Simulation summary

| compound | system | method | remark | result |
|---|---|---|---|---|
| a-Si₃N₄ with 4.3 NH₂/nm² and 4.3 NH/nm² | reaction N-H* + HfCl4 → N-HfCl3* + HCl at a full inhibitor layer of CF3COOH (bound by CF3COOH + NH2* → C2O2F3* + NH3; 3.4 per nm²), 1.16 nm² cell, gas at 10 Pa | transition-state theory on HSE06-D3(BJ)//r2SCAN+rVV10 | not checked against measurements; from a constrained structure, not a true saddle; its edge-sharing tetrahedra may be unusually reactive; one patch of a glass that a learned potential made; the slab has a lower form; with estimated vibrations | log10 of the net rate per site in s⁻¹ at 150 °C, ignoring competing reactions -6.1; log10 of the net rate per site in s⁻¹ at 250 °C, ignoring competing reactions -5.3; log10 of the net rate per site in s⁻¹ at 350 °C, ignoring competing reactions -4.8 |
| amorphous SiO2 with 4.1 OH per nm² | reaction O-H* + HfCp2Cl2 → O-Hf(C5H5)Cl2* + CpH (HfCp2Cl2 = dichlorobis(cyclopentadienyl)hafnium) at a full inhibitor layer of acetic acid (bound by AcOH + OH* → C2H3O2* + H2O; 3.4 per nm²), 1.45 nm² cell, gas at 10 Pa | transition-state theory on ωB97M-V//r2SCAN+rVV10 | not checked against measurements; a spectator ligand has slipped on or left its metal; one patch of a glass that a learned potential made; the slab has a lower form; with estimated vibrations | log10 of the net rate per site in s⁻¹ at 150 °C, ignoring competing reactions -34.4; log10 of the net rate per site in s⁻¹ at 250 °C, ignoring competing reactions -28.5; log10 of the net rate per site in s⁻¹ at 350 °C, ignoring competing reactions -24.4 |
| Ru(0001), with a full layer of H in fcc hollows | reaction HfCp(NMe2)3 → Hf(C5H5)(NMe2)2* + NMe2* (HfCp(NMe2)3 = (cyclopentadienyl)tris(dimethylamido)hafnium), 1.01 nm² cell, gas at 10 Pa | transition-state theory on rev-vdW-DF2//r2SCAN+rVV10 | this method missed its lab check on sticking probabilities; a lower path may exist; a lower, reacted state exists; another reaction may be faster; crowded by its periodic images; the product can fall back, so it assumes a further step that takes 1 s; with estimated vibrations | log10 of the net rate per site in s⁻¹ at 150 °C, ignoring competing reactions -19.1; log10 of the net rate per site in s⁻¹ at 250 °C, ignoring competing reactions -18.4; log10 of the net rate per site in s⁻¹ at 350 °C, ignoring competing reactions -18.0; log10 of the net rate per site in s⁻¹ at 450 °C, ignoring competing reactions -17.6 |
| amorphous HfO2 with 6.7 OH per nm², carrying the product of MoOCl4 → MoOCl3* + Cl* | reaction MoOCl3* + H2 → MoHCl3(OH)* (with further changes of bonds), 1.19 nm² cell, gas at 10 Pa | transition-state theory on r2SCAN+rVV10 | not checked against measurements; one patch of a glass that a learned potential made; other bonds change too; the precursor's own reaction is doubtful; the product can fall back, so it assumes a further step that takes 1 s; the reference surface relaxed to a lower form; with estimated vibrations | log10 of the net rate per site in s⁻¹ at 150 °C, ignoring competing reactions -18.6; log10 of the net rate per site in s⁻¹ at 250 °C, ignoring competing reactions -14.6; log10 of the net rate per site in s⁻¹ at 350 °C, ignoring competing reactions -13.2; log10 of the net rate per site in s⁻¹ at 450 °C, ignoring competing reactions -13.0 |